r²SCAN+rVV10 predicts that a 3-atom Ni cluster on TiN(111), with a full layer of NH in the places of the next N (remark: an idealized termination; this method missed its lab check; reactions weren't searched for, so a lower one may exist) has an energy difference E(surface bonds broken) − E(lowest intact form) of -0.30 eV.